DFT results

The (100) surface of SrSnSiO5 [C2/c] (ending in O over O and SrSnSiO) was studied in DFT-r2SCAN, where its vertical relaxation of surface oxygen (negative towards the centre of the slab) equals -0.16 Å. Within DFT-r2SCAN, a rhombohedral NbInO3(0001) slab [R-3] (In-terminated, with 3 O beneath) is found to have a vertical relaxation of surface indium (negative towards the centre of the slab) of 0.00 Å. an orthorhombic AlHg2CuTe4(110) slab [Pmn2_1] (Al-terminated, with Te beneath) was studied in r2SCAN+rVV10, where its vertical relaxation of surface aluminum (negative towards the centre of the slab) equals -0.79 Å. a monoclinic Al2La4O9(001) slab [P2_1/c] (terminated by 2 O, with La, La, O, half a plane of O and Al beneath) was studied in DFT-r2SCAN, where its vertical relaxation of surface oxygen (negative towards the centre of the slab) equals -0.58 Å.